Computed values

Ca2TaTe4 (P1) / r2SCAN / magnetic moment 0.00 Bohr magnetons per atom